First-principles data

rev-vdW-DF2 gives hexagonal MoTe<sub>2</sub> (+2.25% uniaxial strain along [1-100]) a total energy per atom referenced to zero strain of 4.286 meV atom⁻¹ and a uniaxial normal stress (compression negative) of 2.393 GPa.
SevenNet-0 (machine-learned potential) gives Sc6SiGeC2 [Fm-3m] (+0.8% biaxial strain in the (001) plane) a total energy per atom referenced to zero strain of 1.254 meV atom⁻¹ and an average in-plane stress (tensile positive) of 1.417 GPa.
PET-OMAD-S (machine-learned potential) gives TiAl3-type Pd<sub>3</sub>In (+2% biaxial strain in the (110) plane, other dimensions held) a total energy per atom referenced to zero strain of 12.88 meV atom⁻¹ and an average in-plane stress (tensile positive) of 6.270 GPa.
rev-vdW-DF2 gives ε-InSe [P-6m2, No. 187] (-2% uniaxial strain along [0001]) a total energy per atom referenced to zero strain of 1.134 meV atom⁻¹ and a uniaxial normal stress (compression negative) of -0.573 GPa.
PBEsol predicts that Li<sub>2</sub>Tl<sub>2</sub>STe<sub>3</sub> [C2, No. 5] (+1% biaxial strain in the (001) plane) has a total energy per atom referenced to zero strain of 0.716 meV atom⁻¹ and an average in-plane stress (tensile positive) of 0.376 GPa.
LDA gives Cu<sub>2</sub>ZnSiSSe<sub>3</sub> [Cm, No. 8] (+0.8% biaxial strain in the (001) plane) a total energy per atom referenced to zero strain of 0.744 meV atom⁻¹ and an average in-plane stress (tensile positive) of 0.753 GPa.
PET-MAD-S 1.6 (machine-learned potential) gives ScNbO<sub>4</sub> [Cmc2<sub>1</sub>, No. 36] (+1.6% biaxial strain in the (001) plane) a total energy per atom referenced to zero strain of 5.703 meV atom⁻¹ and an average in-plane stress (tensile positive) of 4.302 GPa.
PET-OMAD-S (machine-learned potential) predicts that LaSbS<sub>2</sub>F<sub>2</sub> [Pmn2<sub>1</sub>, No. 31] (+2.25% biaxial strain in the (001) plane, other dimensions held) has a total energy per atom referenced to zero strain of 8.430 meV atom⁻¹ and an average in-plane stress (tensile positive) of 2.759 GPa.
MACE-MPA-0 (machine-learned potential) predicts that YCo2Ge2 [I4/mmm] (-3% biaxial strain in the (001) plane) has a total energy per atom referenced to zero strain of 16.50 meV atom⁻¹ and an average in-plane stress (tensile positive) of -5.516 GPa.
PBEsol predicts that CsAcSeTe [R3m] (-1.6% uniaxial strain along [0001]) has a total energy per atom referenced to zero strain of 1.116 meV atom⁻¹ and a uniaxial normal stress (compression negative) of -0.543 GPa.
r²SCAN predicts that Ga<sub>4</sub>AlSb<sub>5</sub> [Imm2, No. 44] (+6.75% shear strain between [001] and [010]) has a total energy per atom referenced to zero strain of 17.67 meV atom⁻¹ and a shearing stress of 2.886 GPa.
PET-OMat-S (machine-learned potential) predicts that KNaBa<sub>2</sub>Br<sub>6</sub> [R3, No. 146] (-1.5% biaxial strain in the (0001) plane) has a total energy per atom referenced to zero strain of 0.926 meV atom⁻¹ and an average in-plane stress (tensile positive) of -0.273 GPa.